Calculated properties

## a-InGaZnO4 obtained at a quenching rate of 3 K ps⁻¹, O atom (of a hydroxyl; neighbours Zn at 1.96 Å (which has 4 O), Zn at 2.01 Å (5 O); H at 0.968 Å; 0.97 Å from the defect) at an O vacancy holding two H (charge +2; as one H on metal and a hydroxyl; the missing O was bonded to 1 In, 1 Ga and 1 Zn; nearest metals In at 2.0 Å, Ga at 2.0 Å, Zn at 2.5 Å, Zn at 2.9 Å and Ga at 2.9 Å)
HSE06 on r²SCAN geometries results
remark: such values missed their lab check; a learned potential made the glass
¹⁷O quadrupole coupling constant (C_Q): -6.91 MHz
asymmetry parameter of the nuclear quadrupole interaction: 0.20